MgHg2Cd2Te5 (I-4m2), (001) surface, ending in half a plane of Hg over Te and Hg, from the bulk band edges by HSE => electron affinity 4.28 eV
CaGe4O9 (C2), (001) surface, ending in O over Ge, from the bulk band edges by r²SCAN => electron affinity 4.19 eV
Sr3AsN (Pnma), (100) surface, ending in 2 Sr over As, from the bulk band edges by r2SCAN+rVV10 (remark: The ionisation energy lies outside the usual range, so it may be wrong) => electron affinity 0.63 eV
ScFe2F9 (No. 164), (10-10) facet, top layer half a plane of F, then FeF, 2 F and ScF, from the bulk band edges by HSE => electron affinity 6.09 eV
C18H36La2O18S6 (No. 2), (01-1) facet, top layer H (out of CH2), then H (out of H2S), half a plane of H, HS (out of H2S), O, CH (out of CH2) and CO, from the bulk band edges by HSE => electron affinity 0.86 eV
RbOH (Cmc21), (130) surface, ending in RbH over O, from the bulk band edges by r²SCAN => electron affinity -0.82 eV
Sr2Sb2O7 (No. 74), (110) facet, top layer half a plane of O, then O and 2 O, from the bulk band edges by r²SCAN => electron affinity 4.34 eV
Cd2MgTe3 (No. 9), (010) facet, top layer Cd2Te2, then MgCdTe2, from the bulk band edges by HSE => electron affinity 3.87 eV
Ca3C3Cl2 (Cmcm), (100) surface, ending in Ca3C3Cl2 over Ca3C3Cl2, from the bulk band edges by r²SCAN => electron affinity 2.39 eV
Sc4Ba3O9 (No. 166), (02-27) facet, top layer Sc4Ba3O9, then Sc4Ba3O9, from the bulk band edges by r²SCAN => electron affinity 0.59 eV
Ta2VF12 (P-1), (010) surface, ending in half a plane of F over Ta, half a plane of F and V, from the bulk band edges by HSE => electron affinity 3.76 eV
AlCr5Se8 (F-43m), (111) surface, ending in Cr over 4 Se, from the bulk band edges by r²SCAN => electron affinity 5.94 eV
ordered Sn0.5Ge0.5Se (No. 26), (010) facet, top layer Sn, then 2 Se, from the bulk band edges by r2SCAN+rVV10 => electron affinity 3.65 eV
PbC2O4·2H2O (No. 62), (011) facet, top layer H (out of OH), then O (out of OH) and H, from the bulk band edges by HSE => electron affinity 2.21 eV
CdCu2GeSeS3 (No. 8), (11-2) facet, top layer Cu, then S, from the bulk band edges by r²SCAN => electron affinity 4.57 eV
CuTb2KS4 (No. 63), (001) facet, top layer KCuS, then S, from the bulk band edges by HSE (remark: 4f levels left out) => electron affinity 3.14 eV
ZrSe2O6 (No. 14), (010) facet, top layer O, then O, from the bulk band edges by HSE => electron affinity 2.35 eV
ordered WSe1.5S0.5 (No. 187), (0001) facet, top layer Se, then W, Se, Se, W, Se and S, from the bulk band edges by HSE => electron affinity 4.33 eV
CuAu-ordered In0.5Ga0.5P, (001) facet, top layer half a plane of Ga, then P, from the bulk band edges by r²SCAN => electron affinity 3.78 eV
LiDyP4O12 (C2/c), (20-1) surface, ending in O over O and P, from the bulk band edges by r²SCAN (remark: 4f levels left out) => electron affinity 3.31 eV
ZrS (No. 109), (103) facet, top layer S, then ZrS, from the bulk band edges by r²SCAN => electron affinity 3.65 eV
C8H2Mn2O6 (No. 148), (11-20) facet, top layer MnO, then O, from the bulk band edges by HSE => electron affinity 2.52 eV
K2PbO6H6 (No. 148), (10-11) facet, top layer H, then O, from the bulk band edges by HSE => electron affinity 3.06 eV
Mg2InSbO6 (R3), (11-20) surface, ending in O over O and O, from the bulk band edges by HSE => electron affinity 4.67 eV